KTlCrO4 (space group Cmcm)
functional: r²SCAN shifted to the HSE06 gap
direct-transition absorption onset at α = 1 × 10⁴ cm⁻¹: 2.85 eV
theoretical blueshift of the absorption onset from the bandgap: 0.03 eV
direct-transition absorption onset at α = 10 × 10⁴ cm⁻¹: 3.19 eV
direct absorption coefficient at 589 nm: 0.00 per μm
photovoltaic efficiency limit of a 0.5 μm film from direct optical transitions: 6.2 %

WTeO6 (space group P21/c)
functional: r²SCAN
electron effective mass for density of states calculations: 0.80 m₀
electron effective density of states (Nc) at 300 K: 1.8e+19 cm⁻³
CB1–CB2 separation: 0.00 eV
effective mass of a hole (m*h): 3.3 m₀
hole density-of-states effective mass: 5.7 m₀
VB effective density of states at 300 K: 3.4e+20 cm⁻³

Zr2CuSb3 (space group P-4m2)
functional: r²SCAN
mean Bader effective charge QB of Zr: 1.47 e
mean Bader effective charge QB of Cu: -0.27 e
mean Bader effective charge QB of Sb: -0.89 e

Ta2NbB6 (space group P6/mmm, hexagonal)
functional: r²SCAN
Ta 5d partial density of states at the Fermi level per eV per Ta atom: 0.62
Nb 4d partial density of states at the Fermi level per eV per Nb atom: 0.88
B 2p partial density of states at the Fermi level per eV per B atom: 0.13

MnScInF6 (space group P312)
functional: r²SCAN+U
electron effective mass for density of states calculations: 0.42 m₀
electron effective density of states (Nc) at 300 K: 6.9e+18 cm⁻³
spacing of the two lowest conduction bands in the spin channel of the CBM: 0.47 eV
separation between the spin-up and spin-down conduction band minima: 0.28 eV
effective mass of a hole (m*h): 2.0 m₀
hole density-of-states effective mass: 1.9 m₀

boron carbide (space group Cm, monoclinic)
functional: r²SCAN shifted to the HSE06 gap
direct-transition absorption onset at α = 1 × 10⁴ cm⁻¹: 4.49 eV
theoretical blueshift of the absorption onset from the bandgap: 0.69 eV
direct-transition absorption onset at α = 10 × 10⁴ cm⁻¹: 4.88 eV
direct absorption coefficient at 589 nm: 0.00 per μm
photovoltaic efficiency limit of a 0.5 μm film from direct optical transitions: 0.0 %

calcium hexafluoroplumbate (space group Fm-3m, cubic)
functional: GW (G0W0 from r²SCAN)
theoretical minimum vertical gap between the valence and conduction bands: 8.39 eV
QP weight at the VBM: 0.77
QP weight at the CBM: 0.85
theoretical Eg^SOC: 8.41 eV
theoretical lowest direct energy gap with spin–orbit effects: 8.41 eV

C10H7ClN4 (space group P-1)
functional: r²SCAN+rVV10 shifted to the HSE06 gap
RI at 589 nm (vibration direction 35° from a): 1.59
refractive index n at 44° from [010] (λ = 589 nm): 2.05
refractive index at 589 nm at 15° to the c axis: 2.26